First-principles data

## low-density non-crystalline InGaZnO4 (mass density 5.53 g/cm³), O atom (bonded to 2 In and 1 Ga; 3.53 Å from the defect) at an O vacancy holding one H (charge +1; as H on metal; the missing O was bonded to 3 In and 1 Zn; nearest metals In at 1.8 Å, In at 2.5 Å, In at 2.8 Å, In at 2.9 Å and Zn at 3.0 Å)
HSE06 on r²SCAN geometries results
remark: such values missed their lab check; a learned potential made the glass
¹⁷O quadrupole coupling C_Q (eQV_zz/h): 5.19 MHz